DFT results

compound  space group  system  theory  remark  result
amorphous oxide with a metal composition of In:Ga:Zn = 2:1:3  -  O atom (bonded to 3 In and 1 Zn; to 3 In without the defect; 3.67 Å from the defect) at interstitial H (charge +1; as a hydroxyl; nearest metals Zn at 2.5 Å, Zn at 2.5 Å, Zn at 2.6 Å, In at 2.7 Å and In at 3.2 Å)  r²SCAN  not checked against measurements; a learned potential made the glass; includes a lasting rearrangement of the glass; without the cell's charged background, about 0.2 eV higher per unit of positive charge; with the core hole its sign may differ  initial-state contribution to the O 1s binding energy shift from the average over O atoms in the defect-free film 0.23 eV; defect-induced initial-state shift in the O 1s binding energy of the same atom 0.74 eV
wet-etch step in which H3PO4 in water breaks the Mo-O bond of the MoO3 cluster model MoO2(OH)-OMoO2OH  -  4 additional explicit H₂O, etchant at 1 mol L⁻¹, path starting with binding of the new group at the metal center  ωB97M-V/C-PCM//B3LYP-D4  this method missed its lab check; the metal has fewer neighbors than in many solids, so may react far more easily than its film; the metal may hold too few waters; ωB97M-V's barriers on metals are below measured ones; forms with a further bridge, which can be much lower, were left out  activation free energy at 25 °C (largest rise from the reactants or any earlier minimum) 58.2 kJ/mol; common logarithm of the transition-state theory (TST) rate per bond per second in 1 molar etchant at 25 °C 2.6
monoclinic ZrO2  P21/c  Al on Zr's site next to Al on Zr's site, charge 0, atom: Zr with 6 O at 2.00 to 2.26 Å, 3.6 Å from the defect  PBEsol ΔSCF on r²SCAN geometries  such values missed their lab check, which had only other elements  Zr 3d core-level binding energy shift from the defect-free crystal 0.01 eV
monoclinic HfO2  P21/c  In on Hf's site next to In on Hf's site, charge -1, spin 1/2, about C1 symmetry, nucleus: Hf with 7 O at 2.04 to 2.22 Å, 2.12 Å from the atom with the most spin  r²SCAN on HSE06 geometries  this charge is never the stable one; the isotropic part lacks core polarization  ¹⁷⁷Hf isotropic hyperfine parameter a_iso -19.6 MHz; axial part (A∥ − A_iso)/2 of the ¹⁷⁷Hf hyperfine tensor -0.64 MHz
the reaction PCH3* → CH3* + P* on Al/Cu-terminated η2-CuAl(001) (axes b < c < a)  -  -  RPBE//rev-vdW-DF2  not checked against measurements  reaction energy at infinite separation of the adsorbed species -0.57 eV
molybdenum phosphide (MoP)  P-6m2  N diffusing interstitially, easiest diffusion direction, lying in (001)  PBEsol + harmonic transition-state theory on rescaled r²SCAN geometries and vibrations  not checked against measurements; most of the impurity would be trapped at vacancies, so a measured diffusivity would be lower  log10 diffusivity (m²/s, T = 100 °C) -33.7; log10 diffusivity (m²/s, T = 400 °C) -21.4; log10 diffusivity (m²/s, T = 800 °C) -15.6; effective activation energy of diffusivity, −k_B d(ln D)/d(1/T), at 400 °C 2.05 eV; log₁₀[D₀/(m² s⁻¹)] at 400 °C -6.0
Ga2O3 in the amorphous state  -  Ga atom (with a share of the trapped electrons; neighbours O at 1.82, 1.90 and 2.01 Å; nearest metal Ga at 2.48 Å; 1.53 Å from the defect) at an O vacancy with one H 2.6 Å away (charge -1; as H on metal; the missing O was bonded to 4 Ga; the metals nearest to the vacant site are Ga at 1.5 Å, Ga at 1.8 Å, Ga at 2.3 Å, Ga at 2.3 Å and Ga at 3.3 Å)  r²SCAN  a learned potential made the glass; metals trap two of the electrons  defect-induced increase in the s-electron population of the atom's sphere 0.11
the reaction Ni(CH2CHCH2)2* → Ni(CH2CHCH2)* + CH2CHCH2* on Ni-terminated δ-Ni2Si(100) (axes b < a < c) precovered with 22.9 Ni per nm²  -  1.05 nm² cell  RPBE//rev-vdW-DF2  close to its periodic image, so may depend on the cell's size; an adsorbed state may be short-lived; no saddle, as the path falls straight to the products  E_a along the proposed path (from the adsorbed reactant) 0.17 eV
amorphous In-Ga oxide (In:Ga = 2:1)  -  O atom (bonded to 3 In and 1 Ga at 1.84 to 2.34 Å), defect-free, quenched sample 5  HSE06 on r²SCAN geometries  such values missed their lab check; a learned potential made the glass  ¹⁷O quadrupolar coupling constant C_Q 2.52 MHz
otherwise clean Ge(001)-(2×1) surface  -  reaction AlCl2* → AlCl* + Cl* (decomposition of an adsorbed fragment; the group's Cl moves to a surface Ge atom that is bonded to its site, and its Al atom bonds to a surface Ge atom that is two bonds from its site) at neighbouring atoms of two dimers in one row (Ge-AlCl2 and Ge-Cl), 2.56 nm² simulation cell  r²SCAN+rVV10  not checked against measurements; a state with two lone dangling bonds may have a lower, spin-polarized form; the surface rearranged as it relaxed  reaction energy 0.91 eV
a single Al adatom on monolayer WS2 under 3% of biaxial tension  -  -  GGA-PBEsol  the same calculation in r2SCAN+rVV10 missed its lab check on barriers  lowest hopping diffusion barrier 0.301 eV
a-Al2O3 with 7.2 F atoms/nm²  -  etch step *AlF2 + *O + HF(g) + H2O(g) → *AlF2-F + *O-H + H2O(g), where F is shared with Al (HF splitting its H-F bond over AlF2 and O, with H2O as the proton's relay), initial bond lengths of the site's one Al: Al–F 1.65 and 1.72 Å, Al–O 1.79 and 1.82 Å, 1.11 nm² surface cell  r²SCAN+rVV10  one patch of a glass that a learned potential made; one site of one small amorphous model; other bonds change too; the molecule first splits at other atoms; the saddle covers only a later part of the step; the surface is metastable, as it has a lower form  zero-point vibrational energy (ZPVE) correction to the barrier height from the adsorbed state 0.04 eV; change in zero-point energy from the separated reactants to the transition state 0.23 eV
amorphous phase of InGaZnO4 (3 K/ps quench)  -  Zn atom (bonded to 5 O; 3.30 Å from the defect) at interstitial H (charge -1; as a hydroxyl; nearest metals Ga at 2.4 Å, Ga at 2.4 Å, Zn at 2.6 Å, Ga at 3.2 Å and Ga at 3.3 Å)  HSE06 on r²SCAN geometries  such values missed their lab check; a learned potential made the glass; it may ionize in a larger cell; metals trap two of the electrons, and in HSE06 such forms are almost never as stable as charge +1  ⁶⁷Zn quadrupolar coupling constant C_Q 13.7 MHz
rutile GeO2  -  Fe dopant on a Ge site, total magnetization (μB): 4 for q = 0, 5 for q = -1, metastable minimum for q = 0  HISS  this method missed its lab check  acceptor ionization energy (0/1−) 1.17 eV; (0/1−) thermodynamic transition level below the conduction band edge 3.87 eV
bilayer of BiTeCl (Te-Bi-Cl from the bottom) with its upper layer shifted 7/12 of the cell's long diagonal from AbC CbA stacking  -  sites lettered from the bottom, anions in capitals, AbC AcB is at 1/3  r²SCAN+rVV10  not checked against measurements  relative energy ΔE (reference: AbC AcB stacking) 5.12 meV per unit cell; interlayer distance between facing atomic planes 3.134 Å; electrostatic potential offset between vacuum plateaus (top minus bottom) -1894.3 mV
transition state for conversion of GeH2(OH)2 and H2O into GeH(OH)3 and H2 by homogeneous vapor-phase protonolysis  -  S = 0 pathway  ωB97X-D3(BJ)  -  absolute value of the imaginary frequency 1361 cm⁻¹; bond length d_Ge–H of the additional bond between the two reacting species 1.99 Å; MBO of the extra Ge–H bond between the two reactants 0.14; Hirshfeld charge of the first reactant fragment -0.05 e
reaction Rh(acac)(cod)* → Rh(cod)* + acac* on Rh(211) precovered with 7.9 O per nm²  -  1.78 nm² cell, acac: acetylacetonate, cod: 1,5-cyclooctadiene  harmonic transition-state theory on rev-vdW-DF2  this method missed its lab check on clean surfaces' barriers; the surface itself rearranges; only an estimate, as no saddle converged; may be too fast, as any rise to the separated fragments isn't counted  log10 k_f(200 °C) in s⁻¹ 8.9; log10 k_f(300 °C) in s⁻¹ 9.9; log10 k_f(400 °C) in s⁻¹ 10.5
entrance-channel complex of the gas-phase BHBr2 + AlH3 → BH2Br + AlH2Br exchange reaction  -  spin-zero state  ωB97X-D3(BJ)  -  entropy relative to the separated reactants at 298 K and 1 bar -151.2 J/(mol K); bond length d_B–Al of the additional bond between the two reacting species 2.19 Å; MBO of the extra B–Al bond between the two reactants 0.40; bond length d_H–Al of the additional bond between the two reacting species 1.76 Å; MBO of the extra H–Al bond between the two reactants 0.40; Hirshfeld charge of the first reactant fragment -0.22 e
Cu  Fm-3m  ordered alloy with Si substituting for 1 of 16 Cu atoms, Cu15Si (neutral, Im-3m), loaded in tension along [110] with the transverse and shear stresses relaxed  GGA-PBEsol  not checked against measurements; earlier instabilities weren't tested  ideal tensile strength (first maximum of the true stress) 5.24 GPa; nominal tensile strain at the stress maximum 7.0 %; solute-induced relative change in the host's ideal strength in tension -7.7 %
the third intermediate in the aqueous cleavage of the Si-Si bond of SiF3-Si(SiH3)2GeH3 (a cluster model of SiGe) by F⁻  -  3 further explicit waters, etchant at 1 mol/L, associative path; at this point: with the bond broken and a new group on the center  ωB97M-V/SMD//B3LYP-D4  -  intrinsic atomic orbital partial charge on the central silicon atom 2.08 e; q_IAO(leaving Si) -0.47 e; Wiberg index of the Si–O bond just formed 0.58
tantalum silicide (TaSi2)  P6_222  Cl diffusing interstitially  r²SCAN  not checked against measurements  activation energy for migration in the (001) plane neglecting zero-point energy 0.77 eV; zero-point-corrected activation energy for migration in the (001) plane 0.76 eV
a parallel bilayer of GaSe with its upper layer shifted 1/6 of the cell's long diagonal from AbbA AbbA stacking  -  at +4% biaxial strain, sites lettered from the bottom, anions in capitals, AbbA BccB is at 1/3  r²SCAN+rVV10  not checked against measurements  energy referenced to the AbbA BccB configuration 51.84 meV per unit cell; interlayer distance between facing atomic planes 3.651 Å; electrostatic potential offset between vacuum plateaus (top minus bottom) -1.6 mV
MgAl2O4 in the amorphous state  -  reaction Mg-O + HF → Mg-F + H-O of one molecule with one Mg-O bond, at one 1.96 Å bond chosen for a low-lying TS, where the attacked Mg has 5 O neighbors and the leaving O has 2 Al and 1 Mg, at 109° and 133° to the bond  r²SCAN+rVV10  not checked against measurements; a learned potential made the glass; other bonds change too; the search is unsure in glasses with a metal  energy of the pre-reaction complex relative to the gas-phase molecule and the bare glass -0.62 eV
polar orthorhombic (Pca21) HfO2 with Ca on 6.25% of the cation sites and compensating vacancies on 3.12% of the O sites  -  in-plane cell vectors of the polar phase's (111) plane scaled by -2% biaxial strain, own orientation of lowest energy, one special quasi-random Hf30Ca2O62 cell  DFT-LDA  not checked against measurements  shortest cell edge in the pseudocubic setting 4.946 Å; middle pseudocubic lattice parameter 5.012 Å; longest pseudocubic lattice parameter 5.146 Å